Calculated properties

Mn2Fe4Al3Sn3 (Imm2) by PBEsol -> average DOS within approximately ±0.4 eV of the Fermi level 0.651 states/eV per atom, spin polarization near the Fermi level -19.65 %, Voigt–Reuss–Hill shear modulus 73.72 GPa, E_Hill 185.3 GPa, highest zone-center phonon frequency of the computed cell 365.4 cm^-1, highest spin magnetic moment among all atomic sites 2.363 μ_B
TiVWCo (Imm2, orthorhombic) by rev-vdW-DF2 -> average DOS within approximately ±0.4 eV of the Fermi level 0.805 states/eV per atom
Nb5Cr (Cmmm, orthorhombic) by r2SCAN-L -> average DOS within approximately ±0.4 eV of the Fermi level 1.292 states/eV per atom
Ti7MnGe4 (C2/m, monoclinic) by OFR2 -> average DOS within approximately ±0.4 eV of the Fermi level 0.715 states/eV per atom
Sr2Pt3Zn (R-3m) by TM -> average DOS within approximately ±0.4 eV of the Fermi level 0.352 states/eV per atom
Hg7S5SeTe (R3m) by PBEsol (remark: doubtful) -> average DOS within approximately ±0.4 eV of the Fermi level 0.362 states/eV per atom
Hf4AsPTe4 (C2/m) by r2SCAN -> average DOS within approximately ±0.4 eV of the Fermi level 0.308 states/eV per atom
Ti3Cr2Si2C7 (R3m, rhombohedral), lattice parameters set to Ti3Mo2Si2C7 values by PBEsol -> average DOS within approximately ±0.4 eV of the Fermi level 0.295 states/eV per atom, spin polarization near the Fermi level 40.70 %, highest spin magnetic moment among all atomic sites 1.609 μ_B
Zr4Si3Ge5 (Cm) by r2SCAN+SOC -> average DOS within approximately ±0.4 eV of the Fermi level 0.289 states/eV per atom, excess enthalpy over a mechanical mixture of Cmcm ZrSi2 and Cmcm ZrGe2 14.62 meV/atom
GaAl2AsN2 (P3m1, trigonal) by LDA -> average DOS within approximately ±0.4 eV of the Fermi level 0.127 states/eV per atom
SrCdCu4O6 (Pmm2, orthorhombic), biaxial ε∥ = +1.2%, (001) plane by HSE06 -> average DOS within approximately ±0.4 eV of the Fermi level 0.221 states/eV per atom, elastic strain energy 2.616 meV/atom, average in-plane normal stress (+ tensile, − compressive) 2.692 GPa
LaYH4 (P4/mmm), 1 + 1 superlattice by PBEsol -> average DOS within approximately ±0.4 eV of the Fermi level 0.280 states/eV per atom, Voigt–Reuss–Hill shear modulus 44.01 GPa, E_Hill 110.7 GPa, ħω_p (directional average) 3.942 eV, Drude ħω_p (ab-plane component) 3.921 eV, unscreened plasma frequency along c 3.983 eV
Co3NiSi8 (Pm-3m) by optB88-vdW -> average DOS within approximately ±0.4 eV of the Fermi level 0.312 states/eV per atom
Ba3Pt2AuAs3 (R32, rhombohedral) by PBEsol -> average DOS within approximately ±0.4 eV of the Fermi level 0.457 states/eV per atom, Voigt–Reuss–Hill shear modulus 29.79 GPa, E_Hill 78.17 GPa, highest zone-center phonon frequency of the computed cell 213.8 cm^-1, Hill-averaged Poisson ratio 0.312, speed of sound (longitudinal, polycrystalline) 3.523 km/s
VRu3O8 (Immm, orthorhombic) by r2SCAN -> average DOS within approximately ±0.4 eV of the Fermi level 0.527 states/eV per atom
RuSi (P4/nmm) by PBEsol -> average DOS within approximately ±0.4 eV of the Fermi level 0.545 states/eV per atom, ħω_p (directional average) 4.284 eV, Drude ħω_p (ab-plane component) 4.795 eV, unscreened plasma frequency along c 3.011 eV, (ρλ)_avg over directions 12.10 10⁻¹⁶ Ω m², ρλ perpendicular to the c-axis 9.426 10⁻¹⁶ Ω m²
CuPbSb (P213) by mBEEF -> average DOS within approximately ±0.4 eV of the Fermi level 0.508 states/eV per atom
Pt5Ag4 (I4/mmm, tetragonal) by LAK -> average DOS within approximately ±0.4 eV of the Fermi level 0.613 states/eV per atom
CuAg2 (Fmmm, orthorhombic) by LDA (VWN) (remark: doubtful: the cells may differ in a second way, such as a distortion that only some of them made, so their differences needn't come from the stated change) -> average DOS within approximately ±0.4 eV of the Fermi level 0.277 states/eV per atom
SrPtAs (Fdd2, orthorhombic) by rSCAN -> average DOS within approximately ±0.4 eV of the Fermi level 0.395 states/eV per atom
sodium (P63/mmc, hexagonal) by r2SCAN -> average DOS within approximately ±0.4 eV of the Fermi level 0.447 states/eV per atom
HfZrMn2Fe2P4 (C222, orthorhombic) by HSE06 -> average DOS within approximately ±0.4 eV of the Fermi level 0.288 states/eV per atom, Voigt–Reuss–Hill shear modulus 144.5 GPa, E_Hill 360.0 GPa, highest zone-center phonon frequency of the computed cell 486.6 cm^-1, excess enthalpy over a mechanical mixture of I-4m2 ZrMnFeP2 and I-4m2 HfMnFeP2 0.542 meV/atom, Hill-averaged Poisson ratio 0.246
Mo3Mn3Ir3Si2Ge (Imm2) by PBEsol -> average DOS within approximately ±0.4 eV of the Fermi level 0.381 states/eV per atom, spin polarization near the Fermi level 30.22 %, Voigt–Reuss–Hill shear modulus 108.4 GPa, E_Hill 285.6 GPa, highest zone-center phonon frequency of the computed cell 319.1 cm^-1, highest spin magnetic moment among all atomic sites 2.576 μ_B
Mg2SnPb3As4 (Pm, monoclinic) by AM05 -> average DOS within approximately ±0.4 eV of the Fermi level 0.262 states/eV per atom